Simulation summary

crystal  symmetry  system  theory  result
La5Tl3  P4/ncc  -  r²SCAN  E_f -0.5 eV per atom
Ba8Sn3Sb4O24  Cmmm  -  r²SCAN  net magnetization 0.0 μB/atom
WNiB (tungsten nickel boride)  Pnma  (0 1 3) face, ISPIN = 1  PBEsol  vacuum work function 4.9 eV
MgNiO2 (magnesium nickel oxide)  R-3m  -  HSE06  atomic volume 9 Å³ per atom
Bi2TeO6  P2_12_12_1  -  the study of doping limits (r2SCAN, against HSE06's band edges)  p-type pinning level E_pin − E_VBM 1.10 eV
LaReB4  Pbam  (100) surface  r2SCAN+rVV10  surface energy per unit area 2.4 J m⁻²
Ba2LaSbO6  C2/m  neutral oxygen vacancy  r²SCAN  vacancy-induced Δμ_tot 0.00 Bohr magnetons
Mg2ZnN2 (magnesium zinc nitride)  P6_3/mmc  -  r²SCAN  computed direct band gap 1.80 eV